Simulation summary

tetragonal ordered Rb0.5Li0.5Cl (P4/nmm)
functional: HSE06 hybrid DFT
cell length a: 4.784 Å
c-axis lattice parameter: 9.266 Å

monoclinic In5AlP5As (Pm), Hg at the In position (site 1 of 5), site fraction 1/20
functional: r2SCAN meta-GGA
cell length a: 7.187 Å
unit-cell edge length b: 4.141 Å
c-axis lattice parameter: 10.15 Å
doped-site bond distance d_avg, averaged over the 4 nearest neighbours: 2.594 Å
atomic volume change ΔΩ/Ω0: -0.149 %

orthorhombic ordered Sc0.2In0.4Al0.4N (Imm2), Cd at the Al position, site fraction 1/10
functional: r2SCAN meta-GGA
cell length a: 3.356 Å
unit-cell edge length b: 17.09 Å
c-axis lattice parameter: 4.644 Å
doped-site bond distance d_avg, averaged over the 4 nearest neighbours: 2.235 Å
atomic volume change ΔΩ/Ω0: 1.936 %

tetragonal MgAg2Sn (P4/mmm)
functional: r2SCAN meta-GGA
cell length a: 4.298 Å
c-axis lattice parameter: 4.206 Å

Ti5Sn2 (C2/m), Sc substituting for Ti (site 1 of 3), 1 in 20
functional: r2SCAN meta-GGA
cell length a: 9.782 Å
unit-cell edge length b: 3.831 Å
c-axis lattice parameter: 6.881 Å
doped-site bond distance d_avg, averaged over the 12 nearest neighbours: 2.991 Å
atomic volume change ΔΩ/Ω0: 1.172 %

monoclinic BeZnTe2 (Cm)
functional: r2SCAN meta-GGA
cell length a: 13.77 Å
unit-cell edge length b: 4.154 Å
c-axis lattice parameter: 7.230 Å

MgTiF6 (R-3), Zr substituting for Ti, 1 in 4
functional: r2SCAN meta-GGA
remark: doubtful: the cell may not be fully relaxed
cell length a: 5.398 Å
c-axis lattice parameter: 13.39 Å

monoclinic Co2Ni8Zn (C2/m)
functional: r2SCAN meta-GGA
cell length a: 12.64 Å
unit-cell edge length b: 3.518 Å
c-axis lattice parameter: 5.485 Å
crystallographic density Dx: 9.181 g/cm³
⟨dNN⟩: 2.440 Å
lattice angle β of the conventional cell: 104.4 degrees

orthorhombic magnesium germanium nitride, Ru at the Ge position, site fraction 1/8
functional: HSE06 hybrid DFT
cell length a: 5.531 Å
unit-cell edge length b: 6.614 Å
c-axis lattice parameter: 5.174 Å
doped-site bond distance d_avg, averaged over the 4 nearest neighbours: 1.937 Å
atomic volume change ΔΩ/Ω0: 1.149 %

tetragonal Ti5Ru4Ga (P4/mmm)
functional: r2SCAN meta-GGA
cell length a: 3.084 Å
c-axis lattice parameter: 15.37 Å

BaTeSe2 (P4mm), Y substituting for Ba, 1 in 8
functional: r2SCAN meta-GGA
cell length a: 5.417 Å
c-axis lattice parameter: 4.283 Å
doped-site bond distance d_avg, averaged over the 8 nearest neighbours: 3.172 Å
atomic volume change ΔΩ/Ω0: -1.401 %

hexagonal Ba3Sb2P (P-62m)
functional: r2SCAN meta-GGA
cell length a: 9.018 Å
c-axis lattice parameter: 6.816 Å

Sb4STe5, sheet
functional: DFT (PBEsol)
cell length a: 4.170 Å
unit-cell edge length b: 7.213 Å
thickness excluding van der Waals radii: 7.357 Å

Zr6C3N2 (C2/m)
functional: r2SCAN meta-GGA
cell length a: 5.736 Å
unit-cell edge length b: 9.912 Å
c-axis lattice parameter: 5.700 Å

rhombohedral Al7P3AsSb3 (R3m)
functional: r2SCAN meta-GGA
cell length a: 4.100 Å
c-axis lattice parameter: 70.66 Å

tetragonal ordered LaCd0.5Zn0.5AsO (P-4m2)
functional: r2SCAN meta-GGA
cell length a: 4.164 Å
c-axis lattice parameter: 9.215 Å

tetragonal GeSe2 (germanium(IV) selenide) (I-42d), Mg at the Ge position, site fraction 1/16
functional: r2SCAN meta-GGA
cell length a: 5.868 Å
c-axis lattice parameter: 9.728 Å
doped-site bond distance d_avg, averaged over the 4 nearest neighbours: 2.567 Å
atomic volume change ΔΩ/Ω0: -1.048 %

tetragonal Ni5Cu2Ga (I4/mmm)
functional: r2SCAN meta-GGA
cell length a: 3.583 Å
c-axis lattice parameter: 13.71 Å

hexagonal ErAuSn (P63mc)
functional: DFT (PBEsol)
cell length a: 4.637 Å
c-axis lattice parameter: 7.369 Å
crystallographic density Dx: 11.69 g/cm³
⟨dNN⟩: 2.845 Å
shortest interatomic distance: 2.763 Å

trigonal ordered Hf0.8Zr0.2SSe (P3m1), P at the Se position (site 4 of 5), site fraction 1/15
functional: r2SCAN+D3(BJ)
cell length a: 3.694 Å
c-axis lattice parameter: 29.87 Å
doped-site bond distance d_avg, averaged over the 3 nearest neighbours: 2.549 Å
atomic volume change ΔΩ/Ω0: -1.274 %

CaNi4Si6 (I-42m)
functional: r2SCAN meta-GGA
cell length a: 6.056 Å
c-axis lattice parameter: 8.415 Å
crystallographic density Dx: 4.771 g/cm³
⟨dNN⟩: 2.307 Å
shortest interatomic distance: 2.193 Å

rhombohedral Y8Bi3SbTe4 (R-3m), Se at the Te position (site 1 of 2), site fraction 1/8
functional: r2SCAN meta-GGA
cell length a: 8.800 Å
c-axis lattice parameter: 21.43 Å
doped-site bond distance d_avg, averaged over the 6 nearest neighbours: 3.041 Å
atomic volume change ΔΩ/Ω0: -1.155 %

trigonal Cd5ZnSe5Te (P3)
functional: r2SCAN meta-GGA
cell length a: 7.498 Å
c-axis lattice parameter: 7.074 Å

Pt3Al (I4/mcm), Ge substituting for Pt (site 1 of 2), 4.17% Ge
functional: r2SCAN meta-GGA
remark: doubtful: the cell's symmetry or starting geometry may have kept it from a lower structure
cell length a: 5.527 Å
c-axis lattice parameter: 7.705 Å
doped-site bond distance d_avg, averaged over the 12 nearest neighbours: 2.749 Å
atomic volume change ΔΩ/Ω0: -0.286 %

orthorhombic Pt3CdO6 (Cmmm)
functional: r2SCAN meta-GGA
cell length a: 7.224 Å
unit-cell edge length b: 10.20 Å
c-axis lattice parameter: 3.188 Å

wurtzite-derived Zn2PN3, Pb at the Zn position, site fraction 1/12
functional: HSE06 hybrid DFT
cell length a: 9.485 Å
unit-cell edge length b: 5.550 Å
c-axis lattice parameter: 4.964 Å
doped-site bond distance d_avg, averaged over the 4 nearest neighbours: 2.388 Å
atomic volume change ΔΩ/Ω0: 3.904 %

MgPtAgGa (F-43m), Li substituting for Mg, 1 in 8
functional: r2SCAN meta-GGA
cell length a: 6.305 Å
doped-site bond distance d_avg, averaged over the 8 nearest neighbours: 2.684 Å
atomic volume change ΔΩ/Ω0: -0.997 %

Rh6Bi3Te8Se (P1), middle pair
functional: r2SCAN meta-GGA
cell length a: 9.597 Å
unit-cell edge length b: 9.662 Å
c-axis lattice parameter: 9.668 Å
closest separation of the Se atom pair: 5.022 Å

orthorhombic Cu2CdSnS2Se2 (Fmm2), I at the Se position, site fraction 1/8
functional: r2SCAN meta-GGA
cell length a: 8.133 Å
unit-cell edge length b: 8.108 Å
c-axis lattice parameter: 11.37 Å
doped-site bond distance d_avg, averaged over the 4 nearest neighbours: 2.855 Å
atomic volume change ΔΩ/Ω0: 2.700 %

monoclinic Ag2SnSb (P21/m)
functional: r2SCAN meta-GGA
cell length a: 6.266 Å
unit-cell edge length b: 3.408 Å
c-axis lattice parameter: 8.631 Å

tetragonal Hf2TiNi (P4/mmm)
functional: r2SCAN meta-GGA
cell length a: 3.130 Å
c-axis lattice parameter: 7.194 Å

trigonal RbLiHgF6 (P312)
functional: r2SCAN meta-GGA
cell length a: 5.391 Å
c-axis lattice parameter: 6.175 Å